When GaAs, doped with 10^18.7 cm⁻³ Zn, grown at 1000 °C with anion share 0.8 and 10^−1 bar of hydrogen, annealed at 550 °C is calculated with our DFT code (r²SCAN), the log₁₀ of the valence-band hole concentration in cm⁻³ is 18.70, the acceptor ionization energy EA is 0.0222 eV and the dopant supersaturation is -1.12 eV.
When AlSb doped to 10^18.8 cm⁻³ with zinc, grown at 800 °C in 10^−1 bar of hydrogen with the anion chemical potential a fraction 0.9 of the way from the anion-poor to the anion-rich limit, and subsequently annealed at 400 °C is calculated with VASP (PBEsol with hybrid band edges), the log₁₀ of the valence-band hole concentration in cm⁻³ is 18.79, the acceptor ionization energy EA is 0.0335 eV and the dopant supersaturation is -0.519 eV.
When GaAs, doped with 10^16.4 cm⁻³ Zn, grown at 600 °C with anion share 0.38 and 10^−1 bar of hydrogen, annealed at 400 °C is calculated with VASP (PBEsol), the log₁₀ of the valence-band hole concentration in cm⁻³ is 16.60 and the dopant supersaturation is -1.04 eV.
When GaSb doped to 10^20.05 cm⁻³ with zinc, grown at 700 °C in 10^−1 bar of hydrogen with the anion chemical potential a fraction 0.7 of the way from the anion-poor to the anion-rich limit, and subsequently annealed at 400 °C is calculated with VASP (PBEsol with hybrid band edges), the log₁₀ of the valence-band hole concentration in cm⁻³ is 20.05, the acceptor ionization energy EA is 0.0107 eV, the base-10 logarithm of the compensating charge per cubic centimeter is 17.13, the decimal logarithm of the solubility in atoms per cubic centimetre is 20.40 and the dopant supersaturation is -0.212 eV.
We ran HSE (33% exact exchange) defect energies in mass action on SnS:K (50% SnSe, [K] = 10^17.5 cm⁻³, growth temperature 470 °C, anion share 0.9) and found that its log₁₀ of the valence-band hole concentration in cm⁻³ is 18.82, its base-10 logarithm of the compensating charge per cubic centimeter is 13.59 and its dopant supersaturation is -0.0565 eV.
When GaSe (dopant: Zn, doping density: 10^17.6/cm³, growth: 350 °C at anion share 0.75) is calculated with VASP (PBEsol with hybrid band edges), the log₁₀ of the valence-band hole concentration in cm⁻³ is 14.99 and the dopant supersaturation is 0.455 eV.
When silicon–germanium containing 35% germanium and 10^16.7 aluminum atoms/cm³, annealed at 300 °C following growth at 600 °C in a hydrogen ambient of 10^−1 bar is calculated with VASP (PBEsol with hybrid band edges), the log₁₀ of the valence-band hole concentration in cm⁻³ is 16.69 and the dopant supersaturation is -0.484 eV.
When MoSe2 (dopant: Nb, doping density: 10^19.78/cm³, growth: 1100 °C at anion share 0.7) is calculated with HSE06 defect energies with mass action, the log₁₀ of the valence-band hole concentration in cm⁻³ is 18.77, the decimal logarithm of the solubility in atoms per cubic centimetre is 20.94 and the dopant supersaturation is -0.805 eV.
We ran VASP (PBEsol with hybrid band edges) on CuI:Li (35% CuBr, [Li] = 10^19.25 cm⁻³, growth temperature 250 °C, anion share 1) and found that its log₁₀ of the valence-band hole concentration in cm⁻³ is 18.64, its acceptor ionization energy EA is 0.181 eV and its base-10 logarithm of the compensating charge per cubic centimeter is 17.61.
We ran our DFT code (r²SCAN) on WS2 (dopant: Nb, doping density: 10^20.7/cm³, growth: 1100 °C at anion share 0.9) and found that its log₁₀ of the valence-band hole concentration in cm⁻³ is 20.70, its acceptor ionization energy EA is 0.110 eV and its dopant supersaturation is -0.132 eV.
When a 4H-SiC crystal grown in hydrogen (10^−1 bar, 2200 °C, anion share 1) with Al incorporated at 10^20.7 cm⁻³ and then heat-treated at 1200 °C is calculated with VASP (PBEsol with hybrid band edges) (remark: hydrogen from H2 or its compound with the anion, whichever gives it the lower chemical potential), the log₁₀ of the valence-band hole concentration in cm⁻³ is 18.47, the base-10 logarithm of the compensating charge per cubic centimeter is 19.11, the decimal logarithm of the solubility in atoms per cubic centimetre is 20.36 and the dopant supersaturation is 0.278 eV.
We ran our DFT code (r²SCAN) on GaAs with 5% GaP, doped with 10^16 cm⁻³ Zn, grown at 700 °C with anion share 0.2 and 10^−2 bar of hydrogen, annealed at 500 °C and found that its log₁₀ of the valence-band hole concentration in cm⁻³ is 16.02 and its dopant supersaturation is -1.21 eV.
When SnO (dopant: K, doping density: 10^17/cm³, growth: 300 °C at anion share 1) is calculated with VASP (PBEsol with hybrid band edges), the log₁₀ of the valence-band hole concentration in cm⁻³ is 17.00.
When MoS2 (dopant: Nb, doping density: 10^19.5/cm³, growth: 1100 °C at anion share 0.85) is calculated with HSE06 defect energies in mass action, the log₁₀ of the valence-band hole concentration in cm⁻³ is 18.40 and the dopant supersaturation is -0.836 eV.
When magnesium-doped CuAlO2 with a dopant concentration of 10^18.5 cm⁻³, grown at 800 °C with anion and copper shares of 1 and 1 respectively is calculated with our DFT code (r²SCAN), the log₁₀ of the valence-band hole concentration in cm⁻³ is 18.54, the base-10 logarithm of the compensating charge per cubic centimeter is 12.3 and the dopant supersaturation is -0.842 eV.
When lithium-doped ZnTe (10^19.1 cm⁻³) codoped with sulfur (10^20.7 cm⁻³) and grown at T = 1000 °C with anion share 1 is calculated with VASP (PBEsol), the log₁₀ of the valence-band hole concentration in cm⁻³ is 19.58, the acceptor ionization energy EA is 0.0447 eV, the base-10 logarithm of the compensating charge per cubic centimeter is 16.16 and the dopant supersaturation is -0.0178 eV.
When ZnTe (dopant: Cu, doping density: 10^20.7/cm³, growth: 1000 °C at anion share 0.9) is calculated with VASP (PBEsol), the log₁₀ of the valence-band hole concentration in cm⁻³ is 20.63, the base-10 logarithm of the compensating charge per cubic centimeter is 18.62, the decimal logarithm of the solubility in atoms per cubic centimetre is 20.65 and the dopant supersaturation is 0.0214 eV.
When boron-doped diamond (C) with [B] = 10^19.3 cm⁻³ grown at 1700 °C is calculated with VASP (PBEsol), the log₁₀ of the valence-band hole concentration in cm⁻³ is 18.13, the decimal logarithm of the solubility in atoms per cubic centimetre is 20.32 and the dopant supersaturation is -0.873 eV.
When BAs, doped with 10^18.05 cm⁻³ Be, grown at 900 °C with anion share 1 is calculated with our DFT code (r²SCAN), the log₁₀ of the valence-band hole concentration in cm⁻³ is 17.90, the acceptor ionization energy EA is 0.0464 eV, the decimal logarithm of the solubility in atoms per cubic centimetre is 19.52 and the dopant supersaturation is -0.618 eV.
We ran VASP (PBEsol) on a ZnTe–ZnSe alloy (1% ZnSe) with P and Cl doping concentrations of 10^15.4 and 10^16 cm⁻³, respectively, grown at 475 °C with anion share 0.45 and found that its log₁₀ of the valence-band hole concentration in cm⁻³ is 16.85, its acceptor ionization energy EA is 0.0453 eV, its decimal logarithm of the solubility in atoms per cubic centimetre is 19.15 and its dopant supersaturation is 0.348 eV.
We ran VASP (PBEsol with hybrid band edges) on 4H-SiC with aluminum and tin doping concentrations of 10^19.5 and 10^17.2 cm^-3, respectively, grown at 1950 °C, an anion share of 0.5 and a hydrogen pressure of 10^−1 bar (remark: hydrogen from H2 or its compound with the anion, whichever gives it the lower chemical potential) and found that its log₁₀ of the valence-band hole concentration in cm⁻³ is 16.98, its acceptor ionization energy EA is 0.354 eV, its base-10 logarithm of the compensating charge per cubic centimeter is 16.97 and its dopant supersaturation is 0.254 eV.
We ran our DFT code (r²SCAN) on SnS, doped with 10^19.46 cm⁻³ Na and 10^19.4 cm⁻³ Pb, grown at 350 °C with anion share 1 and found that its log₁₀ of the valence-band hole concentration in cm⁻³ is 19.72, its acceptor ionization energy EA is 0.00141 eV, its decimal logarithm of the solubility in atoms per cubic centimetre is 20.21 and its dopant supersaturation is -0.195 eV.
When BP (dopant: Be, doping density: 10^17.4/cm³, growth: 1100 °C at anion share 0.8) is calculated with VASP (PBEsol with hybrid band edges), the log₁₀ of the valence-band hole concentration in cm⁻³ is 17.28, the acceptor ionization energy EA is 0.0792 eV, the decimal logarithm of the solubility in atoms per cubic centimetre is 18.54 and the dopant supersaturation is -0.501 eV.
We ran HSE (25% exact exchange in Si, 33% in Ge) defect energies with mass action on Ga-doped Si (10^19.8 cm⁻³) grown at 1125 °C and found that its log₁₀ of the valence-band hole concentration in cm⁻³ is 19.80, its base-10 logarithm of the compensating charge per cubic centimeter is 13.65 and its dopant supersaturation is -0.0782 eV.